Calculated properties

formula	symmetry	functional	G [GPa]	Young's modulus [GPa]	experiment
orthorhombic CuAg3In	Pnma, orthorhombic	r²SCAN	13	38	-
orthorhombic Ni2Ir	Immm, orthorhombic	r²SCAN	118	306	-
cubic MgMo2O4	Fd-3m, cubic	r²SCAN+U	43	118	-
Sr3PbF8	I4/mmm	r²SCAN+rVV10	33	86	-
YWN2	C2/m	r²SCAN	151	379	-
ScRuIn	P-62m	r²SCAN	15	43	-
triclinic Co3Cr4(PO4)6	P-1, triclinic	r²SCAN+U	73	187	-
tetragonal Y5Al2Bi	I4/mcm, tetragonal	r²SCAN+rVV10	34	85	-
monoclinic Li2GeN2	P21/c, monoclinic	r²SCAN	47	120	-
epsilon-TaN	P-62m, hexagonal	r²SCAN	199	497	Young's modulus = 575.65 GPa (ε, 293 K)
tetragonal Ag8Cu8Zn8Sn7OsSe32	I-4, tetragonal	r²SCAN+rVV10	20	54	-
Ti4TaC4	I4/m	r²SCAN	160	389	-